First-principles data

Compound, Symmetry, Method, Remark, Result
PtNiSe4, "P2/m, No. 10", r2SCAN+rVV10, -, elastic tensor component C44 60.1 GPa; elastic tensor component C55 17.3 GPa; elastic tensor component C66 21.3 GPa; elastic tensor component C15 1.0 GPa; elastic tensor component C25 14.0 GPa; elastic tensor component C35 -14.2 GPa
ScAg4F7, "C2/m, No. 12", DFT-r2SCAN, elastically unstable, elastic tensor component C46 8.2 GPa
Al4Ga2PtLa, "P4/mmm, No. 123", DFT-r2SCAN, -, elastic tensor component C11 197 GPa; elastic tensor component C12 41.8 GPa; elastic tensor component C13 66.3 GPa; elastic tensor component C33 169 GPa; elastic tensor component C44 69.7 GPa; elastic tensor component C66 52.1 GPa
Rh3SiB, P21/m, DFT-r2SCAN, -, elastic tensor component C44 118 GPa; elastic tensor component C55 73.6 GPa; elastic tensor component C66 111 GPa; elastic tensor component C15 -40.2 GPa; elastic tensor component C25 0.8 GPa; elastic tensor component C35 -15.3 GPa
V2BaO2F8, "P-1, No. 2", r2SCAN+rVV10, -, elastic tensor component C24 2.6 GPa; elastic tensor component C25 -6.7 GPa; elastic tensor component C26 7.4 GPa; elastic tensor component C34 6.1 GPa; elastic tensor component C35 1.7 GPa; elastic tensor component C36 -2.5 GPa
In2AuTi, "P4/mmm, No. 123", DFT-r2SCAN, -, elastic tensor component C11 139 GPa; elastic tensor component C12 66.6 GPa; elastic tensor component C13 79.0 GPa; elastic tensor component C33 146 GPa; elastic tensor component C44 48.6 GPa; elastic tensor component C66 49.6 GPa
Sc4Pt2ZnGa, R-3m, DFT-r2SCAN, -, elastic tensor component C11 191 GPa; elastic tensor component C12 85.1 GPa; elastic tensor component C13 75.9 GPa; elastic tensor component C33 193 GPa; elastic tensor component C44 43.6 GPa; elastic tensor component C14 -13.3 GPa
monoclinic ZnAs2, -, DFT-r2SCAN, -, elastic tensor component C11 101 GPa; elastic tensor component C12 45.3 GPa; elastic tensor component C13 39.7 GPa; elastic tensor component C22 109 GPa; elastic tensor component C23 21.9 GPa; elastic tensor component C33 119 GPa
C26H46O4, "P-1, No. 2", r2SCAN+rVV10, -, elastic tensor component C24 -4.4 GPa; elastic tensor component C25 0.3 GPa; elastic tensor component C26 4.6 GPa; elastic tensor component C34 0.4 GPa; elastic tensor component C35 9.5 GPa; elastic tensor component C36 -2.9 GPa
Cr2PdSrO8, "P-3, No. 147", DFT-r2SCAN, -, elastic tensor component C15 -3.2 GPa
Sr8RhAu2, C2/m, DFT-r2SCAN, -, elastic tensor component C46 4.0 GPa
3R-MoSeS, -, r2SCAN+rVV10, -, elastic tensor component C11 209 GPa; elastic tensor component C12 53.2 GPa; elastic tensor component C13 13.8 GPa; elastic tensor component C33 46.2 GPa; elastic tensor component C44 17.0 GPa; elastic tensor component C14 4.1 GPa
Sn2PtMg2, "C2/m, No. 12", DFT-r2SCAN, -, elastic tensor component C46 -2.1 GPa
VBaF4, "Cmcm, No. 63", r2SCAN+U, -, elastic tensor component C11 159 GPa; elastic tensor component C12 15.3 GPa; elastic tensor component C13 45.4 GPa; elastic tensor component C22 50.5 GPa; elastic tensor component C23 37.7 GPa; elastic tensor component C33 101 GPa
CsRbC2, Pnma, DFT-r2SCAN, -, elastic tensor component C11 22.3 GPa; elastic tensor component C12 11.8 GPa; elastic tensor component C13 12.8 GPa; elastic tensor component C22 31.3 GPa; elastic tensor component C23 15.6 GPa; elastic tensor component C33 29.0 GPa
ZnCaSi, "P63/mmc, No. 194", DFT-r2SCAN, -, elastic tensor component C11 166 GPa; elastic tensor component C12 27.8 GPa; elastic tensor component C13 29.3 GPa; elastic tensor component C33 73.4 GPa; elastic tensor component C44 41.3 GPa
MoCuO3F2, "P21/m, No. 11", DFT-r2SCAN, -, elastic tensor component C44 80.4 GPa; elastic tensor component C55 42.6 GPa; elastic tensor component C66 40.5 GPa; elastic tensor component C15 -13.0 GPa; elastic tensor component C25 -1.8 GPa; elastic tensor component C35 -36.5 GPa
GaZnSr, "Imm2, No. 44", DFT-r2SCAN, -, elastic tensor component C11 105 GPa; elastic tensor component C12 16.5 GPa; elastic tensor component C13 33.7 GPa; elastic tensor component C22 70.6 GPa; elastic tensor component C23 26.6 GPa; elastic tensor component C33 73.0 GPa
Rh2AgSn2, P4/mbm, DFT-r2SCAN, -, elastic tensor component C11 201 GPa; elastic tensor component C12 132 GPa; elastic tensor component C13 114 GPa; elastic tensor component C33 220 GPa; elastic tensor component C44 58.3 GPa; elastic tensor component C66 56.6 GPa
GaKAs2O7, "P-1, No. 2", DFT-r2SCAN, -, elastic tensor component C24 16.8 GPa; elastic tensor component C25 -2.3 GPa; elastic tensor component C26 -19.0 GPa; elastic tensor component C34 12.4 GPa; elastic tensor component C35 -11.0 GPa; elastic tensor component C36 -9.7 GPa
C19H20O4, "P1, No. 1", r2SCAN+rVV10, -, elastic tensor component C45 -3.0 GPa; elastic tensor component C46 -1.3 GPa; elastic tensor component C56 2.8 GPa
La4N2Se3, "C2/m, No. 12", r2SCAN+rVV10, -, elastic tensor component C11 92.4 GPa; elastic tensor component C12 46.3 GPa; elastic tensor component C13 34.9 GPa; elastic tensor component C22 118 GPa; elastic tensor component C23 29.8 GPa; elastic tensor component C33 98.1 GPa
Na4ThW4O16, I41/a, DFT-r2SCAN, -, elastic tensor component C11 71.5 GPa; elastic tensor component C12 29.2 GPa; elastic tensor component C13 34.9 GPa; elastic tensor component C33 68.9 GPa; elastic tensor component C44 20.8 GPa; elastic tensor component C66 17.3 GPa
Na2Cu2(P2O7)F2, C2/c, DFT-r2SCAN, -, elastic tensor component C44 49.0 GPa; elastic tensor component C55 27.3 GPa; elastic tensor component C66 33.8 GPa; elastic tensor component C15 20.1 GPa; elastic tensor component C25 -7.3 GPa; elastic tensor component C35 6.3 GPa